InAlPAs (space group Pmm2, no. 25)
functional: PBE
calculated smallest direct gap: 0.885 eV

InN, biaxial ε∥ = +1.5%, (0001) plane
functional: PBE0
calculated smallest direct gap: 1.339 eV
expt.: unstrained InN (P63mc): band gap 0.7 eV (300 K, direct)